First-principles data

electron-induced heterolytic cleavage SiO(OH) → Si(OH)⁺ + O⁻ in the gas phase by r2SCAN-D4//ωB97X-D3(BJ) (remark: not checked against measurements) → thermochemical threshold energy at 0 K 11.23 eV
gas-phase dissociative electron attachment e⁻ + SiMeF → SiMe + F⁻ by CCSD(T)//ωB97X-D3(BJ) (remark: not checked against measurements) → thermochemical threshold energy at 0 K 2.97 eV
the gas-phase dissociative electron attachment e⁻ + Hthd → (CH3)3CC(O)CHC(OH)C(CH2)(CH3)2⁻ (rearranged) + H, parent molecule: 2,2,6,6-tetramethyl-3,5-heptanedione (enol) by r2SCAN-D4//ωB97X-D3(BJ) (remark: not checked against measurements) → thermochemical threshold energy at 0 K 1.44 eV
gas-phase dissociative electron attachment e⁻ + Al(OiPr)3 → Al(OiPr)2 + OiPr⁻ by B2GP-PLYP-D3(BJ)//ωB97X-D3(BJ) (remark: not checked against measurements) → thermochemical threshold energy at 0 K 3.26 eV
electron-induced heterolytic cleavage MoCl2I → MoClI⁺ + Cl⁻ in the gas phase by r2SCAN-D4//ωB97X-D3(BJ) (remark: not checked against measurements) → thermochemical threshold energy at 0 K 8.67 eV
gas-phase dissociative electron attachment e⁻ + SnMe3(NHtBu) → SnMe2(NHtBu)⁻ + CH3 by PBE0-D3(BJ)//ωB97X-D3(BJ) (remark: not checked against measurements) → thermochemical threshold energy at 0 K 1.16 eV
gas-phase dissociative ionization e⁻ + GeH2(iPr) → GeH2⁺ (as loosely held pieces) + iPr + 2 e⁻ by PBE0-D3(BJ)//ωB97X-D3(BJ) (remark: not checked against measurements) → thermochemical threshold energy at 0 K 10.69 eV
dissociation of an isolated RhOF2 molecule into RhF2 and O⁻ upon capture of a free electron by r2SCAN-D4//ωB97X-D3(BJ) (remark: not checked against measurements) → thermochemical threshold energy at 0 K 2.30 eV
gas-phase dissociative ionization e⁻ + ZnMe(OtBu) → Zn(OtBu) + CH3⁺ + 2 e⁻ by ωB97M-V//ωB97X-D3(BJ) (remark: not checked against measurements) → thermochemical threshold energy at 0 K 13.00 eV
the gas-phase dissociative electron attachment e⁻ + GeF4(thf) → GeF3(thf)⁻ (as loosely held pieces) + F, thf: tetrahydrofuran by r2SCAN-D4//ωB97X-D3(BJ) (remark: not checked against measurements) → thermochemical threshold energy at 0 K 1.78 eV
electron ionization of gaseous ZnCl2(CO) with neutral loss of ZnCl2 to leave CO⁺ and 2 free electrons by B2GP-PLYP-D3(BJ)//ωB97X-D3(BJ) (remark: not checked against measurements) → thermochemical threshold energy at 0 K 14.20 eV
dissociation of an isolated ZnH(SH) molecule into Zn(SH) and H⁻ upon capture of a free electron by r2SCAN-D4//ωB97X-D3(BJ) (remark: not checked against measurements) → thermochemical threshold energy at 0 K 2.60 eV
reaction CoH2Cl(g) + e⁻ → CoH2⁺(g, rearranged) + Cl⁻(g) + e⁻ by CCSD(T)//ωB97X-D3(BJ) (remark: not checked against measurements; some of this molecule's thresholds have a large triples correction; a ground state's spin is unsure; a species has a lower, rearranged form) → thermochemical threshold energy at 0 K 6.56 eV
the gas-phase dissociative electron attachment e⁻ + Si(CH2SiMe3)Cl3 → SiCl3 + CH2SiMe3⁻ by ωB97M-V//ωB97X-D3(BJ) (remark: not checked against measurements) → thermochemical threshold energy at 0 K 3.28 eV
gas-phase dissociative ionization e⁻ + Si(CH2tBu)Cl3 → Si(CH2tBu)Cl2⁺ + Cl + 2 e⁻ by r2SCAN-D4//ωB97X-D3(BJ) (remark: not checked against measurements) → thermochemical threshold energy at 0 K 11.55 eV
the gas-phase dissociative electron attachment e⁻ + 2-C4F8 → CF3CFCF⁻ + CF3, parent molecule: (E)-octafluoro-2-butene by ωB97M-V//ωB97X-D3(BJ) (remark: not checked against measurements) → thermochemical threshold energy at 0 K 1.65 eV